| crystal | symmetry | system | functional | remark | isotropic ⁹¹Zr HFCC [MHz] |
|---|---|---|---|---|---|
| monoclinic O₂Zr | - | S dopant on an O site, charge +1, spin 1/2, on the O site with 3 Zr at a mean 2.09 Å, about C1 symmetry, nucleus: Zr with 6 O at 2.07 to 2.20 Å and 1 S at 2.47 Å, 2.47 Å from the atom with the most spin | r²SCAN on HSE06 geometries | this charge is never the stable one; the isotropic part is numerically unsure by about 3 MHz; the isotropic part lacks core polarization; in a test radical the isotropic part was over 25% off the all-electron value | 10.3 |
| HfO₄Zr | Pc | W–Si defect pair (W_Hf–Si_Hf), polar orthorhombic phase, Hf and Zr in alternate (001) planes, charge -1, spin 3/2, about C1 symmetry, nucleus: Zr with 7 O at 2.06 to 2.30 Å, 3.34 Å from the atom with the most spin | HSE06 | hardly checked against measurements for such a metal; the isotropic part is numerically unsure by about 3 MHz; the isotropic part lacks core polarization | -6.31 |